Crystal	Case	Theory	Remark	Segregation energy from an interstitial site in bulk Ru (negative if bound) [eV]
O at the (10-12)[1-210] symmetric tilt grain boundary in hcp Ru	substituting on the most compressed Ru site, one solute atom per 0.69 nm²	r2SCAN	this method missed its lab check	-0.80